First-principles data

In7P2As2Sb3 [R3m], -2.4% uniaxial strain along [0001] by PET-OMat-S (machine-learned potential) => atomic volume 31 Å3/atom